Calculated properties

| crystal | symmetry | system | functional | remark | substitution energy [eV] |
|---|---|---|---|---|---|
| scheelite-type barium molybdate | - | Co substitutional on Mo, 1 in 4 | DFT-PBEsol | doubtful | 7.51 |
| trigonal Al8 Cu2 Mo1 W1 | P312 | Ga substitutional on Al (next to 6 Al, 3 Cu and 3 W), 1 in 24 | r²SCAN+SOC | - | 0.28 |